compound  symmetry  system  theory  remark  result
(100) tetragonal YZn2Ga2 surface  P4/nmm, no. 129  4.1 Å slab  r2SCAN+SOC  doubtful  DOS within ~0.2 eV of EF 0.390 states/eV per atom
tetragonal ordered Mg0.5Zn2.5Hf2  P4/mmm, no. 123  -  PBEsol  -  formation energy per atom -0.2 eV/atom
triclinic ordered MoS0.25Se0.25Te1.5  P1, no. 1  Sc_Mo center (site 2 of 4), site fraction 1/16  rVV10  doubtful: it relaxed to a cell whose proportions differ from the given one's by over 8%  net magnetic moment of the simulation cell (spin only) 0.709 μ_B; largest local magnetic moment (spin contribution) 0.194 μ_B
monoclinic iron(III) niobate (FeNbO4)  C2/m, no. 12  F_O center (site 2 of 4), site fraction 1/24  HSE06  not the ground state  energy of substitution -0.8 eV
(010) orthorhombic La3NiSi3 surface  Imm2, no. 44  4.3 Å slab  r2SCAN+rVV10  -  DOS within ~0.2 eV of EF 1.004 states/eV per atom
tetragonal EuZn2Ga2  P4/nmm, no. 129  -  PBEsol  -  mean atomic volume 19 Å3/atom
(010) monoclinic CuP4 surface  P21/c, no. 14  4.8 Å slab  r²SCAN  -  average nearest-neighbour interatomic distance 2.241 Å; slab thickness between the outermost nuclei 3.985 Å; min. internuclear distance 2.217 Å
tetragonal Pt3Cu2Al10  I4/mmm, no. 139  H_i^× center, 30-atom supercell, referenced to the pure elements  r2SCAN+SOC  doubtful: it includes the strain energy of another functional's geometry  E_form 0.6 eV